Relaxed structures from a DFT study of these cases:
- an O vacancy with added S near the interface of amorphous SiO2 on amorphous InGaZnO4
- an O vacancy near the interface of amorphous SiO2 on amorphous InGaZnO4

They can include metastable forms and reference structures, such as a clean host or a free molecule. Learned potentials proposed many of the starting structures, and made any amorphous part.

A periodic cell (Ga20In20O149SSi35Zn20), relaxed in HSE06:
245
Lattice="11 0 0 0 11 0 0 0 26.3236" pbc="T T T"
O 6.868 4.553 0.013
Si 9.291 10.073 0.077
O 7.604 9.972 0.17
O 9.746 0.551 0.332
O 6.693 1.898 0.403
O 4.625 3.782 0.537
Zn 0.446 5.811 0.523
O 1.542 7.511 0.509
Zn 8.83 2.143 0.551
Ga 6.25 0.159 0.7
O 2.156 2.507 0.672
O 2.142 10.46 0.791
In 5.385 5.805 0.931
O 9.547 6.067 0.948
O 6.646 7.453 1.096
O 9.979 9.066 1.17
In 8.619 7.59 1.849
Zn 2.989 3.871 1.947
Ga 0.905 8.727 1.906
O 9.023 3.279 2.087
O 1.047 4.749 2.13
In 1.901 1.023 2.158
O 6.018 10.767 2.457
O 4.293 5.417 2.675
Zn 4.59 9.381 2.735
Ga 10.661 3.636 2.782
O 2.701 8.469 2.838
O 5.937 2.854 3.139
O 10.944 7.51 3.087
O 0.716 10.257 3.098
O 0.383 2.014 3.196
O 3.503 10.934 3.341
O 3.079 2.504 3.375
Zn 7.821 2.607 3.406
O 8.124 8.553 3.595
Zn 3.64 6.991 3.75
Ga 5.532 4.512 3.804
Zn 0.792 5.91 3.82
Zn 7.453 10.335 3.775
O 6.989 5.633 3.862
In 5.042 1.196 3.99
O 8.517 0.925 4.115
Ga 2.212 9.881 4.137
O 5.107 8.225 4.299
O 10.314 4.584 4.396
In 10.588 0.653 4.556
Zn 6.826 7.411 4.783
In 9.9 8.198 4.758
O 2.364 6.157 4.927
Ga 2.512 2.17 5.119
O 6.253 10.902 5.248
O 1.641 0.538 5.346
In 8.394 4.991 5.351
O 7.31 3.233 5.482
O 4.742 4.6 5.459
O 2.473 9.035 5.7
O 10.085 9.977 5.674
O 4.189 1.786 5.82
O 8.53 6.99 5.803
O 1.773 3.582 6.046
Zn 5.154 9.33 5.978
O 0.121 7.124 6.121
In 7.908 1.291 6.234
O 10.076 1.911 6.206
Zn 10.837 3.71 6.188
Ga 3.091 4.916 6.3
Ga 1.874 7.475 6.409
Ga 5.615 3.603 6.789
O 6.241 7.996 7.054
O 9.479 4.832 7.247
In 1.999 10.498 7.24
O 2.93 6.385 7.41
O 6.157 1.927 7.463
Ga 9.974 6.682 7.517
O 4.237 10.142 7.479
Ga 4.557 0.977 7.589
Zn 9.923 9.977 7.592
O 6.615 4.925 7.703
O 3.88 3.839 7.771
O 7.945 10.742 7.767
Ga 7.489 8.919 7.998
O 2.774 1.234 8.103
Zn 10.449 1.755 8.214
O 9.207 8.238 8.225
O 1.575 8.686 8.246
O 0.28 0.032 8.395
O 8.574 2.258 8.364
Zn 5.758 6.587 8.469
Ga 2.471 2.952 8.57
Ga 7.962 4.002 8.61
O 0.651 3.281 8.8
O 0.293 6.245 8.827
Ga 7.082 1.214 9.167
In 2.267 7.032 9.339
O 5.237 0.654 9.463
O 4.386 7.646 9.53
Ga 10.805 4.709 9.649
In 4.786 9.639 9.608
O 6.867 9.037 9.729
O 6.751 3.114 9.892
O 8.967 4.879 9.908
Zn 0.866 9.561 9.95
O 3.11 2.693 10.354
Zn 4.969 3.42 10.439
O 6.452 6.244 10.482
S 3.496 5.292 10.598
O 7.763 0.608 10.8
O 2.932 10.009 10.77
O 10.365 10.309 10.912
In 8.398 9.59 10.995
O 1.399 7.962 11.146
Ga 8.032 5.81 11.246
In 2.973 0.916 11.259
Ga 4.949 6.824 11.338
O 0.407 4.89 11.397
O 9.727 2.455 11.488
In 7.688 2.506 11.741
Zn 2.062 3.872 11.669
O 9.039 7.265 11.741
Ga 10.552 0.874 11.898
O 1.226 1.672 12.129
O 5.597 2.429 12.202
O 4.806 8.47 12.165
In 0.185 6.849 12.407
O 7.664 4.515 12.544
Zn 10.296 3.855 12.68
In 2.736 8.781 12.778
O 7.627 9.477 12.93
O 4.668 5.663 13.207
O 3.555 1.16 13.259
O 2.236 6.773 13.438
O 9.97 0.022 13.477
Si 5.114 1.557 13.526
O 5.93 0.152 13.621
O 2.487 4.096 13.565
Zn 8.573 7.882 13.621
Ga 5.801 9.189 13.602
O 10.171 5.519 13.722
O 1.423 10.085 13.738
O 10.461 8.351 13.765
Zn 7.928 0.186 13.86
Si 3.191 5.546 13.94
In 6.119 4.294 13.98
O 8.223 2.082 14.064
In 1.853 2.115 14.186
O 10.825 2.74 14.216
Si 10.897 9.85 14.179
O 6.734 7.757 14.495
O 4.126 9.183 14.573
O 5.296 2.585 14.723
Si 9.444 2.549 15.046
Si 9.776 5.442 15.285
O 3.445 5.602 15.541
O 9.06 4.027 15.609
O 6.449 5.325 15.649
O 8.73 6.665 15.58
Si 7.082 6.76 15.741
O 10.446 10.029 15.748
O 2.073 2.005 16.142
Si 4.097 9.675 16.125
O 0.112 5.61 16.152
O 9.738 1.538 16.266
O 5.426 10.584 16.286
O 2.791 10.51 16.545
O 7.937 10.75 16.473
Si 9.547 10.989 16.681
O 4.43 3.698 17.096
Si 3.637 5.087 17.058
O 6.698 7.442 17.143
O 4.262 8.462 17.163
Si 6.552 0.16 17.265
Si 2.5 0.953 17.251
O 6.347 1.755 17.438
O 2.146 4.934 17.696
Si 0.632 5.49 17.663
Si 5.288 7.491 17.939
Si 5.001 2.499 17.988
O 4.507 6.089 17.994
O 3.836 1.382 18.077
O 9.944 10.736 18.213
O 0.593 6.992 18.274
O 1.333 0.807 18.354
O 10.623 4.54 18.501
O 6.498 10.484 18.731
Si 10.929 0.667 19.105
O 10.122 2.055 19.272
O 5.736 8.056 19.396
O 5.387 3.08 19.452
O 2.611 8.128 19.599
Si 1.179 7.382 19.714
Si 10.356 3.564 19.757
Si 5.884 9.595 19.924
O 4.361 9.971 20.344
O 0.19 0.011 20.545
O 3.12 3.949 20.453
O 1.392 6.017 20.534
O 0.187 8.377 20.508
O 0.651 3.522 20.706
Si 4.701 3.825 20.693
O 9.1 4.081 20.655
O 5.227 5.347 20.878
Si 3.337 8.84 20.866
Si 1.787 4.567 21.091
O 6.751 9.794 21.257
Si 0.606 9.695 21.365
O 2.187 9.604 21.701
O 4.031 7.664 21.751
O 4.959 2.984 22.043
Si 4.995 6.408 22.072
Si 8.809 3.954 22.241
O 6.461 6.958 22.403
O 7.534 3.015 22.505
O 1.922 4.754 22.68
O 8.88 8.018 22.815
O 10.859 9.73 22.773
Si 6.787 10.363 22.786
O 6.1 0.821 22.905
Si 6.118 2.419 23.006
O 10.143 3.419 22.97
O 8.519 5.4 22.952
O 8.371 10.593 23.086
Si 7.838 6.86 23.192
O 4.364 5.58 23.34
Si 9.432 9.429 23.413
O 6.131 9.347 23.828
Si 2.916 5.068 23.895
O 5.795 2.901 24.517
Si 10.547 3.449 24.539
O 2.962 3.688 24.748
O 2.357 6.337 24.749
O 0.718 2.368 24.783
O 7.567 6.885 24.797
O 9.646 9.345 24.998
O 2.959 0.92 25.063
O 10.871 4.938 25.13
O 2.82 9.087 25.054
O 9.114 3.183 25.286
Si 2.228 2.366 25.385
In 8.683 5.257 25.636
In 6.185 8.441 25.618
Si 2.747 7.589 25.707
Si 3.151 10.488 25.852
Si 5.937 3.224 26.093
O 4.296 7.294 26.189
O 4.755 10.323 26.293

A periodic cell (Ga20In20O149SSi35Zn20, charge +5, net moment 1 μB), relaxed in HSE06:
245
Lattice="11 0 0 0 11 0 0 0 26.3236" pbc="T T T"
O 4.71 10.287 -0.001
Si 9.277 10.121 0.101
O 7.623 10.103 0.178
O 6.668 1.888 0.459
Zn 0.379 5.717 0.455
O 1.542 7.439 0.516
O 9.89 0.548 0.597
Zn 8.716 2.131 0.568
O 4.566 3.672 0.624
O 1.952 10.313 0.641
Ga 6.176 0.164 0.736
O 2.026 2.353 0.712
In 5.324 5.783 0.809
O 9.444 6.015 0.869
O 9.911 9.022 1.129
O 6.462 7.65 1.219
In 0.849 0.779 1.528
Ga 0.732 8.649 1.718
In 8.555 7.509 1.818
Zn 2.868 3.686 1.978
O 0.939 4.618 2.031
O 9.014 3.089 2.194
Zn 5.299 8.83 2.439
O 3.332 8.643 2.538
O 6.065 10.675 2.506
O 4.436 5.455 2.627
Ga 10.666 3.486 2.818
O 10.942 7.43 2.956
O 0.842 10.076 2.998
O 0.444 1.858 3.237
O 5.935 2.707 3.222
Zn 7.855 2.37 3.51
O 3.272 0.563 3.644
Zn 0.73 5.811 3.65
Zn 3.793 7.065 3.59
O 8.251 8.467 3.607
Ga 5.591 4.457 3.681
Ga 2.573 9.84 3.697
O 7.117 5.486 3.832
Zn 7.522 10.194 3.865
O 2.849 3.49 3.967
In 5.227 0.98 4.061
O 8.625 0.709 4.254
O 5.32 8.108 4.332
O 10.388 4.4 4.432
O 2.366 6.239 4.561
In 10.698 0.566 4.747
In 10.065 8.104 4.729
Zn 6.977 7.303 4.801
Ga 2.647 1.933 4.869
In 8.451 4.828 5.288
O 6.268 10.756 5.341
O 4.903 4.594 5.425
O 2.679 9.024 5.374
O 7.389 2.951 5.492
Ga 3.026 4.764 5.489
O 1.558 0.833 5.765
O 8.65 6.869 5.759
O 10.622 9.757 5.769
O 4.258 1.95 5.978
O 0.262 6.874 5.981
Zn 5.041 9.262 5.999
Zn 10.808 3.543 6.238
Ga 2.061 7.37 6.199
In 7.959 1.049 6.426
O 10.045 1.758 6.373
Ga 5.768 3.232 6.441
O 1.798 3.678 6.452
O 3.317 6.142 6.935
O 6.14 7.902 7.012
In 1.9 10.245 7.022
O 9.399 4.668 7.183
Zn 5.241 6.197 7.212
Ga 10.013 6.498 7.355
O 6.091 1.69 7.607
O 6.417 4.622 7.556
Zn 10.011 9.656 7.643
O 4.029 10.199 7.575
O 8.15 10.34 7.602
Ga 4.385 0.998 7.779
O 1.747 8.346 7.814
Ga 7.477 8.64 8.037
Ga 1.952 3.24 8.204
O 9.208 7.941 8.233
Zn 10.308 1.471 8.376
O 0.406 10.791 8.448
O 8.434 2.109 8.452
Ga 7.809 3.917 8.608
O 0.357 5.962 8.633
O 2.958 1.82 8.697
O 0.322 3.082 8.986
O 2.81 4.688 9.243
In 2.042 6.979 9.295
Ga 6.799 1.387 9.388
O 5.013 0.569 9.718
Ga 10.61 4.651 9.665
O 8.804 5.04 9.735
O 6.771 8.955 9.737
In 4.655 9.473 9.783
S 4.162 4.272 9.908
O 4.021 7.407 9.852
O 6.635 3.185 9.966
Zn 0.868 9.79 10.141
In 3.211 1.192 10.838
O 2.762 10.183 10.81
O 7.566 0.667 10.911
O 10.239 10.512 10.895
O 3.681 3.392 11.043
O 1.27 8.031 10.977
In 8.297 9.687 11.021
Ga 8.112 5.946 11.211
O 0.321 5.043 11.336
O 6.313 6.048 11.27
O 9.7 2.575 11.482
Ga 4.823 6.997 11.478
In 7.661 2.663 11.701
O 9.038 7.445 11.697
Zn 1.71 3.815 11.77
Ga 10.577 1.046 11.869
O 1.325 1.843 11.877
O 4.761 8.768 12.061
In 0.15 7.024 12.396
O 8.106 4.595 12.502
Zn 10.06 4.058 12.737
O 5.925 2.847 12.84
In 2.689 9.106 12.815
O 3.634 1.341 12.929
O 4.271 5.84 12.854
Zn 6.051 4.871 12.954
O 7.638 9.544 13.02
O 2.106 7.047 13.449
O 5.981 0.29 13.531
O 9.916 0.255 13.473
Si 5.086 1.645 13.586
O 2.281 4.269 13.553
Zn 8.58 7.965 13.643
Ga 5.783 9.352 13.552
O 10.463 8.583 13.7
O 1.356 10.44 13.743
O 10.318 5.688 13.796
Zn 7.94 0.312 13.87
Si 2.98 5.714 13.882
In 1.901 2.052 14.056
O 10.799 2.789 14.145
Si 10.836 10.072 14.182
O 6.452 7.715 14.318
O 4.099 9.46 14.5
O 8.14 2.161 14.583
O 6.415 5.151 14.949
O 4.871 2.21 15.056
Si 9.604 2.643 15.209
Si 9.764 5.61 15.296
O 8.531 6.704 15.35
O 3.469 5.71 15.44
Si 6.867 6.64 15.435
In 6.548 3.218 15.556
O 9.132 4.147 15.697
O 10.386 10.168 15.744
O 2.019 2.077 16.02
Si 4.11 9.832 16.097
O 10.96 5.913 16.28
O 5.485 10.679 16.31
O 9.947 1.671 16.432
O 2.812 10.636 16.569
O 7.979 10.987 16.569
Si 9.604 0.119 16.785
O 6.451 6.987 16.931
Si 3.529 5.194 16.986
O 4.284 8.52 16.983
O 4.579 3.913 17.075
Si 2.438 1.094 17.2
Si 6.564 0.295 17.31
O 6.321 1.973 17.385
O 2.04 4.859 17.514
Si 0.581 5.557 17.716
Si 5.19 7.5 17.828
O 3.764 1.573 18.036
O 4.217 6.23 18.019
Si 4.912 2.66 18.059
O 1.284 1.002 18.308
O 9.989 10.783 18.293
O 0.713 7.011 18.381
O 10.572 4.597 18.537
O 6.454 10.744 18.799
O 5.836 8.187 19.146
Si 10.945 0.778 19.165
O 10.052 2.118 19.349
O 5.366 3.168 19.499
O 2.688 8.137 19.705
Si 10.298 3.636 19.814
Si 1.241 7.429 19.828
Si 5.914 9.65 19.878
O 3.078 4.015 20.402
O 4.41 9.982 20.358
O 0.247 8.48 20.538
O 0.32 0.129 20.574
O 0.606 3.58 20.733
Si 4.639 3.898 20.746
O 9.053 4.19 20.721
O 1.384 6.086 20.701
O 5.18 5.408 20.932
Si 3.389 8.889 20.956
Si 1.763 4.591 21.129
O 6.808 9.743 21.205
Si 0.677 9.794 21.392
O 2.248 9.68 21.773
O 4.096 7.738 21.863
O 4.859 3.034 22.083
Si 4.997 6.438 22.16
Si 8.755 4.003 22.297
O 6.487 6.942 22.473
O 7.428 3.147 22.559
O 6.095 0.851 22.75
O 1.952 4.625 22.721
Si 6.8 10.399 22.704
O 10.882 9.82 22.774
O 8.906 8.066 22.943
Si 6.044 2.43 22.993
O 10.067 3.363 22.983
O 8.371 10.654 23.036
O 8.536 5.429 23.148
Si 7.842 6.925 23.293
O 4.355 5.587 23.417
Si 9.457 9.532 23.401
O 6.13 9.429 23.789
Si 2.909 5.02 23.929
O 5.702 2.771 24.55
Si 10.514 3.362 24.533
O 0.693 2.288 24.796
O 2.284 6.277 24.759
O 2.937 3.67 24.851
O 7.51 6.968 24.902
O 2.841 9.024 25.003
O 9.711 9.587 24.993
O 2.95 0.883 25.086
O 10.82 4.857 25.109
O 9.093 3.078 25.313
Si 2.207 2.321 25.399
In 8.629 5.189 25.521
In 6.085 8.499 25.543
Si 2.722 7.539 25.666
Si 3.106 10.426 25.818
Si 5.852 3.165 26.1
O 4.296 7.246 26.084
O 6.775 4.531 26.265

A periodic cell (Ga20In20O150Si35Zn20), relaxed in r2SCAN:
245
Lattice="11 0 0 0 11 0 0 0 26.3236" pbc="T T T"
Si 9.279 9.995 0.215
O 7.618 10.079 0.17
O 6.756 1.863 0.407
O 1.466 7.511 0.445
Zn 8.814 2.038 0.61
O 4.562 3.578 0.589
Zn 0.389 5.733 0.604
O 9.93 0.433 0.668
O 1.993 2.46 0.723
In 5.189 5.793 0.738
O 2.114 10.457 0.663
Ga 6.207 0.168 0.799
O 9.473 5.981 0.996
O 6.328 7.627 1.234
O 9.801 8.847 1.229
In 0.958 0.796 1.64
Ga 0.6 8.54 1.815
Zn 2.936 3.751 2
In 8.239 7.137 2.111
O 9.092 3.11 2.164
O 1.039 4.694 2.15
Zn 5.216 8.826 2.514
O 5.989 10.67 2.534
O 4.365 5.44 2.586
O 3.257 8.552 2.616
Ga 10.719 3.54 2.857
O 0.776 10.048 2.954
O 6.006 2.739 3.067
O 0.101 7.323 3.117
O 0.506 1.917 3.328
O 3.169 0.607 3.429
Zn 7.877 2.425 3.501
Ga 5.762 4.516 3.509
O 7.312 5.619 3.555
Zn 3.797 7 3.715
O 8.127 8.466 3.697
Ga 2.526 9.884 3.688
O 2.993 3.437 3.917
Zn 7.454 10.22 3.912
Zn 0.87 5.76 3.961
In 5.123 1.109 4.053
O 8.584 0.751 4.18
O 5.297 8.105 4.386
O 10.423 4.425 4.474
In 10.595 0.518 4.746
In 9.94 8.068 4.701
Ga 2.448 1.92 4.827
O 2.56 6.196 5.017
Zn 6.856 7.273 5.099
O 5.161 4.819 5.194
In 8.477 4.846 5.293
O 6.242 10.852 5.348
O 2.672 9.104 5.377
O 7.352 3.109 5.481
Ga 3.26 4.494 5.483
O 1.498 0.59 5.577
O 10.534 9.689 5.726
O 4.109 1.762 5.813
O 8.614 6.837 5.856
O 0.204 6.861 5.968
Zn 5.072 9.286 5.992
Ga 1.866 7.612 6.129
O 1.735 3.408 6.234
Zn 10.836 3.508 6.326
In 7.856 1.208 6.423
O 9.989 1.748 6.378
Ga 5.682 3.749 6.7
O 6.219 7.9 7.03
O 3.897 4.242 7.213
In 2.09 10.455 7.178
O 9.492 4.665 7.253
Ga 10.022 6.519 7.431
O 4.229 10.225 7.523
O 8.204 10.45 7.515
Ga 4.49 1.089 7.593
O 6.073 2.029 7.573
Zn 10.055 9.742 7.589
O 6.738 4.958 7.658
O 1.859 8.39 7.797
Ga 7.551 8.776 7.921
Ga 2.394 3.253 8.059
O 9.257 8.024 8.26
O 2.803 1.427 8.368
Zn 10.412 1.57 8.357
O 0.417 10.832 8.43
O 8.481 2.1 8.537
Zn 5.733 6.466 8.455
Ga 7.995 3.962 8.626
O 0.454 6.074 8.665
O 0.563 3.148 8.854
O 4.272 7.582 9.305
In 2.098 7.146 9.436
Ga 6.793 1.539 9.482
O 3.47 3.948 9.458
O 5.103 0.703 9.647
Ga 10.822 4.644 9.636
O 6.828 9.117 9.607
In 4.737 9.608 9.647
O 8.985 5.007 9.832
O 6.726 3.336 9.976
Zn 0.858 9.947 10.132
O 6.263 6.303 10.482
In 3.072 1.276 10.674
O 2.816 10.224 10.66
O 3.402 3.296 10.77
O 10.173 10.623 10.788
In 8.336 9.692 10.862
Ga 7.988 6.035 11.039
O 2.949 6.201 11.025
O 7.57 0.803 11.141
O 1.16 8.269 11.091
Ga 4.641 6.854 11.176
O 0.398 5.079 11.367
O 9.664 2.66 11.602
Zn 2.274 4.531 11.617
O 9.014 7.466 11.581
In 7.645 2.921 11.754
Ga 10.518 1.065 11.875
O 1.239 1.671 11.921
O 4.685 8.637 11.935
In 0.11 7.012 12.382
O 7.742 4.909 12.496
Zn 10.443 4.008 12.695
In 2.633 9.023 12.65
O 3.62 1.415 12.847
O 7.504 9.482 12.792
O 5.944 2.882 13.035
Zn 5.956 4.95 13.146
O 4.443 6.018 13.104
Zn 7.837 0.383 13.268
O 9.855 0.17 13.437
Ga 5.724 9.253 13.403
O 5.879 0.225 13.491
Zn 8.454 7.932 13.475
Si 5.028 1.601 13.592
O 2.371 4.363 13.586
O 2.054 7.066 13.574
O 10.299 8.482 13.726
O 1.304 10.234 13.728
O 10.17 5.617 13.754
In 1.926 2.189 13.895
Si 3.043 5.817 13.967
Si 10.771 9.976 14.14
O 10.837 2.758 14.183
O 6.632 7.657 14.316
O 8.162 2.05 14.473
O 4.13 9.329 14.469
O 4.829 2.083 15.114
Si 9.587 2.539 15.156
O 6.4 5.127 15.163
Si 9.736 5.494 15.292
In 6.576 3.109 15.411
Si 6.944 6.618 15.523
O 3.443 5.788 15.564
O 8.583 6.593 15.606
O 9.088 4.027 15.682
O 10.373 10.094 15.728
O 2.027 2.107 15.914
Si 4.1 9.781 16.033
O 0.041 5.689 16.198
O 5.483 10.592 16.324
O 9.909 1.595 16.416
O 2.812 10.644 16.449
O 7.971 10.888 16.679
Si 9.59 0.037 16.758
O 6.425 7.13 16.948
O 4.165 8.519 17.033
Si 2.45 1.108 17.069
O 4.565 3.904 17.094
Si 3.548 5.192 17.057
Si 6.541 0.253 17.31
O 6.332 1.934 17.354
O 2.075 4.829 17.634
Si 0.586 5.478 17.686
Si 5.143 7.538 17.844
O 3.763 1.544 17.971
Si 4.926 2.62 18.009
O 4.253 6.216 18.103
O 1.306 1.006 18.214
O 0.642 6.971 18.316
O 10.047 10.709 18.265
O 10.565 4.542 18.531
O 6.364 10.783 18.835
Si 0.001 0.724 19.099
O 5.773 8.216 19.184
O 10.087 2.047 19.346
O 5.369 3.098 19.478
O 2.627 8.146 19.65
Si 10.321 3.57 19.806
Si 1.19 7.403 19.759
Si 5.86 9.678 19.909
O 3.115 4.019 20.398
O 4.351 9.984 20.414
O 0.409 0.069 20.509
O 0.188 8.427 20.51
O 1.371 6.053 20.62
O 0.648 3.531 20.707
Si 4.678 3.855 20.729
O 9.081 4.119 20.718
O 5.263 5.35 20.929
Si 3.348 8.835 20.937
Si 1.781 4.578 21.101
O 6.793 9.759 21.211
Si 0.637 9.735 21.379
O 4.088 7.657 21.769
O 2.194 9.552 21.802
O 4.881 2.988 22.067
Si 5.027 6.4 22.142
Si 8.774 3.981 22.308
O 7.457 3.088 22.539
O 6.499 6.939 22.467
O 1.943 4.653 22.689
O 10.819 9.825 22.742
Si 6.78 10.36 22.742
O 6.084 0.82 22.78
Si 6.06 2.406 23.009
O 10.098 3.383 23.005
O 8.905 8.044 22.967
O 8.535 5.415 23.087
O 8.344 10.617 23.115
Si 7.844 6.891 23.326
O 4.349 5.578 23.388
Si 9.444 9.499 23.48
O 6.091 9.345 23.757
Si 2.86 5.125 23.915
O 5.718 2.788 24.539
Si 10.537 3.386 24.573
O 2.222 6.461 24.581
O 0.74 2.324 24.758
O 2.889 3.824 24.891
O 7.52 6.924 24.922
O 2.806 9.16 24.956
O 3.028 1.023 25.057
O 9.742 9.524 25.058
O 10.845 4.875 25.17
O 9.126 3.045 25.34
Si 2.228 2.417 25.433
Si 2.646 7.662 25.604
In 6.09 8.531 25.607
In 8.649 5.173 25.661
Si 3.171 10.546 25.792
O 4.206 7.299 25.997
Si 5.891 3.135 26.117
O 4.78 10.361 26.22
O 6.759 4.532 26.271
